First-principles data

DD-PBE0 on HSE06 geometries predicts that Ag on In's site in bixbyite In2O3 (Ia-3) (charge +1, spin 1/2, on the In site with 6 O at a mean 2.18 Å, about Ci symmetry, nucleus: In with 6 O at 2.11 to 2.22 Å, 3.84 Å from the atom with the most spin, mean of 2 alike) has a ¹¹⁵In nuclear quadrupole coupling constant of -134 MHz and an atomic spin population (Voronoi partitioning) of 0.000 electrons.